Computed values

| crystal | symmetry | method | result |
|---|---|---|---|
| CuGaLaRhSn | No. 129 | r²SCAN | zz component of the Sn electric-field-gradient tensor in its principal axis system -9.18 ×10²¹ V/m²; ηQ(Sn) 0.00 |
| Ba3N6Np2 | No. 139 | r²SCAN | number of 2p electrons per nitrogen atom in filled states 3.9; centre of gravity of the occupied N 2p states with respect to the Fermi energy -1.89 eV |